DFT results

At the harmonic transition-state theory on r²SCAN+rVV10//rev-vdW-DF2 level, the reaction Ni(CH2CHCH2)(Cp)* → Ni(CH2CHCH2)* + (Cp)* on Ni/Si-terminated NiSi(111) precovered with 2.6 H per nm² (1.16 nm² cell) (remark: the same calculation in rev-vdW-DF2 missed its lab check on clean surfaces' barriers; the barrier may be too high, as the path starts above the reactants' lowest state; the layer rearranges into a higher form than its reference, and a lower one may exist; DFT didn't follow the whole path; may be too fast, as any rise to the separated fragments isn't counted) shows a decadic logarithm of the reactive sticking coefficient at 300 °C in the absence of blocking by the layer of 0.0.

At the r²SCAN+rVV10 level, the band of the rock of CH3 bonded to N (mixed with the antisymmetric N-C stretch of CH3 bonded to N; bend of OH bonded to Si; the 3rd highest in wavenumber of 3 such; one mode per cell) at the reacting site before the step O-Mo(NMe2)3* → O-MoH(NMe2)2* + MeN=CH2 (earlier: Mo(NMe2)4 binds at O-H and loses NMe2 as HNMe2) on SiO2(101) (α-cristobalite, 4.9 single silanols/nm²) (in-plane cell area of 1.6 nm²) (remark: not checked against measurements) shows an infrared intensity per cell for polarization perpendicular to the surface of 2.4 km/mol.

At the DFT (r2SCAN) level, an O atom (bonded to 1 In and 2 Ga; 3.41 Å from the defect) at an O vacancy with one H 2.1 Å away (charge -1; as H on metal; the missing O was bonded to 1 In and 2 Ga; the metals nearest to the vacant site are Ga at 1.4 Å, In at 1.7 Å, Ga at 2.5 Å, Ga at 3.4 Å and Ga at 3.4 Å) in amorphous InGaO_x (In/Ga = 1/1) (remark: such values missed their lab check; a learned potential made the glass; the structure isn't a minimum in HSE06; metals trap two of the electrons, and in HSE06 such forms are almost never as stable as charge +1) shows a ¹⁷O quadrupole coupling constant (C_Q) of 2.95 MHz and an EFG asymmetry parameter η of 0.56.

At the PBEsol on HSE06 geometries level, substitutional lithium on the aluminum site paired with substitutional zinc on the aluminum site in AlN (charge -1, spin 1, about Cs symmetry, nucleus: Zn with 4 N at 1.98 to 2.04 Å, part of the defect, 3.16 Å from the atom with the most spin) (remark: the isotropic part lacks core polarization) shows an isotropic hyperfine coupling constant of ⁶⁷Zn of -9.07 MHz and a ⁶⁷Zn anisotropic hyperfine constant b (A∥ = a + 2b) of -2.78 MHz.

At the RPBE//rev-vdW-DF2 level, the reaction Si3H8* → SiH3SiH2SiH2* + H* on Si-terminated PtSi(011) (axes b < a < c) precovered with 15.8 Si per nm² (in-plane cell area 1.58 nm²) (remark: the surface itself rearranges; the layer rearranges into a lower form than its reference; an adsorbed state may be short-lived; the search may have missed a lower arrangement of the layer) shows a reverse E_a relative to isolated adsorbed products of 1.93 eV.

According to ωB97X-D3(BJ), the transition state of the gas-phase oxidative addition Cu(acac) + CH3CH2I → Cu(C2H5)(acac)I (singlet path; acac: acetylacetonate) has a magnitude of the imaginary vibrational frequency of 196 1/cm and a Σq_Hirshfeld (atoms of reactant 1) of -0.03 e.

According to hybrid DFT (HSE06), Si on Hf's site next to W on Hf's site in monoclinic HfO2 (space group P21/c) (charge 0, spin 1, about C1 symmetry, nucleus: O with 1 W at 2.03 Å and 2 Hf at 2.03 to 2.12 Å, 2.03 Å from the atom with the most spin) has a ¹⁷O hyperfine coupling (A_xx + A_yy + A_zz)/3 of 2.07 MHz, a ¹⁷O anisotropic hfi parameter (A∥ − a)/2 of -2.65 MHz, a ¹⁷O nuclear quadrupole coupling e²Qq/h of -3.01 MHz, an EFG asymmetry parameter η of 0.29, a net unpaired spin inside the atomic Voronoi polyhedron of 0.076 electrons and a net p-electron spin within the atom's projector augmented-wave sphere of 0.024 electrons.

At the PBEsol on HSE06 geometries level, Be on C's site next to Mg on C's site in C (space group Fd-3m) (charge +1, spin 1/2, about Cs symmetry, nucleus: Mg with 1 Be at 1.91 Å and 8 C at 2.02 to 2.58 Å, part of the defect, 2.02 Å from the atom with the most spin) (remark: the isotropic part lacks core polarization) shows an isotropic HFCC of magnesium-25 of 3.75 MHz and an anisotropic ²⁵Mg hyperfine coupling constant b (A∥ = a + 2b) of 1.61 MHz.